First-principles data

- hydroxylated monoclinic ZrO2(-111), with 4.5 bridging OH per nm², surface O atom (bonded to 3 Zr, and to Al of the adsorbate; 0.9 Å below the adsorbate-free surface's top heavy atom) beside the adsorbed product of the step O-H* + AlMe2Cl → O-AlMeCl* + CH4, coverage 0.75 per nm²: r2SCAN+rVV10 (remark: the product may have lower forms) smallest bond length d(O–Zr) 2.19 Å, longest O-Zr bond distance 2.43 Å, O–Al bond length to the adsorbate 1.81 Å